First-principles data

With r²SCAN+rVV10, we obtain for a T-phase (P42/nmc) Hf0.5Zr0.5O2 (110) film with 6 layers of metal ions and vacuum on both sides (indexed on a 3.6 × 3.6 × 5.2 Å cell, Hf and Zr in alternate planes, in-plane lattice relaxed, with areas as cut, bare) (remark: not checked against measurements) a lower principal in-plane strain from the bulk's lattice (positive if tensile) of -2.23 %, a higher principal in-plane strain from the bulk's lattice (positive if tensile) of -0.82 % and an energy gained by relaxing the in-plane lattice of 24.5 meV per cation.